Computed values

compound  symmetry  system  method  result
Mg2H2O3  P-3m1  -3% uniaxial strain along [11-20]  PET-OMAD-S+D3(BJ) (machine-learned potential)  volume 8 Å³ per atom
MgZn3Se3Te  Amm2, #38  +3% (001) biaxial strain  DFT (PBEsol)  energy relative to the unstrained cell 8.238 meV/atom; mean in-plane stress, positive in tension 1.734 GPa
Hf2WC3  P-3m1, #164  -  HSE06 hybrid DFT  density of states within about 0.2 eV of the Fermi level 0.172 states/eV per atom
ordered BCl1.5I1.5  P-6, #174  -  DD-PBE0  calculated band gap 5.4 eV
WRu3  Pm-3m, #221  -  DFT (PBEsol)  volume 14 Å³ per atom
SrMgSi  Pnma, #62  -  DFT (PBEsol)  shear modulus (Hill average) 35.36 GPa; Young's modulus (Hill average) 84.75 GPa; Poisson's ratio (Hill average) 0.199; longitudinal speed of sound in a polycrystal 5.471 km/s; transverse speed of sound in a polycrystal 3.356 km/s; elastic Debye temperature 378.8 K
ordered Mo1.5W0.5N  Pmm2, #25  +2% strain applied along the [001] axis  HSE06 hybrid DFT  calculated band gap 0.0 eV
Na2CdGeS4  I-4  -  SCAN+rVV10  energy of formation -1.0 eV per atom
Cu2HgPbTe4  I-42m, #121  -  rev-vdW-DF2  density of states within about 0.2 eV of the Fermi level 0.324 states/eV per atom
Sc2S2Te  P-3m1  -  DFT (PBEsol)  hole mass (harmonic mean over directions) 0.295 m_e; shear modulus (Hill average) 23.67 GPa; Young's modulus (Hill average) 64.08 GPa; elastic constant C11 96.50 GPa; elastic constant C12 65.59 GPa
TiFeCoSi  F-43m  +0.75% biaxial strain in the (001) plane  MS-B86bl  density of states within about 0.2 eV of the Fermi level 0.431 states/eV per atom; mean Fermi velocity 2.551 10⁵ m/s; spin polarisation near the Fermi level 100 %; largest spin moment on one atom 0.691 μB; energy relative to the unstrained cell 0.854 meV/atom; mean in-plane stress, positive in tension 1.692 GPa
LiGa2Ge  P4/mmm  -  r2SCAN meta-GGA  lowest optical phonon at the zone centre (negative if imaginary) 71.22 cm⁻¹